With r²SCAN, we obtain for AgZnPO4 (P21/c) a Fröhlich coupling constant α for electrons of 2.56, an e⁻ polaron binding energy of 117 meV, an e⁻ polaron eff. mass of 0.80 m0 and an average longitudinal optical (LO) phonon energy of 44 meV. With r²SCAN, we obtain for AlV₃O₉ (C2/c, monoclinic) a Fröhlich coupling constant α for electrons of 4.50 and an average longitudinal optical (LO) phonon energy of 90 meV.